Calculated properties

crystal & system & theory & remark & result \\
\hline
O dangling bond with three Hf back bonds close to the interface of amorphous HfO2 on monolayer MoS2 & 1.5 Å into the amorphous HfO2 from interface 2, Fermi level at the VBM of monolayer MoS2, against H2 molecules & r2SCAN+rVV10 & one site in one model; not checked against measurements & defect formation energy from the H-passivated site, charge state 0 2.49 eV; defect formation energy from the H-passivated site, charge state -1 2.59 eV \\
a Si dangling bond (backed by one Ge, one O and one Si) near the interface of HfO2/SiO2 on Si0.5Ge0.5(001) strained to Si & 0.4 Å into the Si0.5Ge0.5 from interface 4, the lower (001) face of Si0.5Ge0.5 against SiO2, Fermi level at the VBM of Si0.5Ge0.5, against H2 molecules & DFT (r2SCAN) & one site in one model; not checked against measurements & defect formation energy from the H-passivated site, charge state +1 1.71 eV; defect formation energy from the H-passivated site, charge state 0 1.32 eV; defect formation energy from the H-passivated site, charge state -1 1.62 eV \\
O_3≡Si• defect near the SiO2/Si(110) interface (model 2) & depth 3.5 Å from interface 1 into amorphous SiO2, EF at VBM(Si), relative to gas-phase H2 molecules & hybrid DFT (HSE06) & one site in one model; not checked against measurements & defect formation energy from the H-passivated site, charge state 0 1.84 eV; defect formation energy from the H-passivated site, charge state -1 3.82 eV \\
Si dangling bond (backed by three O) near the interface of nitrided SiO2 on Si0.75Ge0.25(110) strained to Si & 6.1 Å into the amorphous SiO2 from interface 1, Fermi level at the VBM of Si0.75Ge0.25, against H2 molecules & DFT (r2SCAN) & one site in one model; not checked against measurements & defect formation energy from the H-passivated site, charge state +1 2.05 eV; defect formation energy from the H-passivated site, charge state 0 1.88 eV \\
near-interface Si dangling bond (back bonds: 2 Si, 1 O) in HfO2 on Si(001) & 0.5 Å into the Si from interface 1, the upper (001) face of Si against HfO2, Fermi level at the VBM of Si, against H2 molecules & DFT (r2SCAN) & one site in one model; not checked against measurements & defect formation energy from the H-passivated site, charge state +1 1.30 eV; defect formation energy from the H-passivated site, charge state 0 1.29 eV; defect formation energy from the H-passivated site, charge state -1 2.07 eV \\
Si DB with three Si nearest neighbours near the interface of Si(001)/SiO2/HfO2:Al & 0.7 Å into the Si from interface 4, the lower (001) face of Si against SiO2, Fermi level at the VBM of Si, against H2 molecules & hybrid DFT (HSE06) & one site in one model; not checked against measurements & defect formation energy from the H-passivated site, charge state +1 1.00 eV; defect formation energy from the H-passivated site, charge state 0 1.08 eV; defect formation energy from the H-passivated site, charge state -1 2.05 eV \\
O dangling bond (backed by one Si) near the interface of SiO2 on the polar faces of 4H-SiC & 3.3 Å into the amorphous SiO2 from interface 1, the Si face, (0001), of 4H-SiC against SiO2, Fermi level at the VBM of 4H-SiC, against H2 molecules & DFT (r2SCAN) & one site in one model; not checked against measurements & defect formation energy from the H-passivated site, charge state 0 3.19 eV; defect formation energy from the H-passivated site, charge state -1 3.78 eV \\
•Si≡N3 defect near the interface of Si3N4 on polar-face Al0.25Ga0.75N & 5.1 Å into the amorphous Si3N4 from interface 2, the N face, (000-1), of Al0.25Ga0.75N against Si3N4, Fermi level at the VBM of Al0.25Ga0.75N, against H2 molecules & HISS & one site in one model; not checked against measurements & defect formation energy from the H-passivated site, charge state +1 -0.37 eV; defect formation energy from the H-passivated site, charge state 0 1.83 eV; defect formation energy from the H-passivated site, charge state -1 5.59 eV \\